VASP (PBE-TS) predicts that ATO-framework SiO2 at T = 402 K and P = 4 bar (20% Xe, balance Kr) has a selectivity of 9.11.